Calculated properties

Compound	System	Functional	Remark	Finite-field dielectric constant along the stacking direction between ±1 MV/cm	out-of-plane ΔP at E = 1 MV/cm [μC cm⁻²]	Stored energy density at an out-of-plane field of 1 MV/cm [J/cm³]
anatase-structured TiO<sub>2</sub>–ZrO<sub>2</sub> ordered as a (100) superlattice	2 and 1 cation planes in turn, stress-free, space group C2/m, the ideal anatase cell's axes, single domain at 0 K and fixed strain	DFT-LDA	the same calculation in r2SCAN+rVV10 missed its lab check	43.6	3.78	1.88